## Ta₄CuTe₄Se₄ [I4̄m2], neutral missing tellurium atom, 26-atom cell, μi = μi(pure element)
DFT-HSE06 results
remark: doubtful: it includes the strain energy of another functional's geometry
E_f: 1.6 eV

## Pt2SSe [P-4m2], neutral Pt vacancy, 32-atom cell, from the pure elements
LAK results
remark: doubtful: it includes the strain energy of another functional's geometry
E_f: 2.1 eV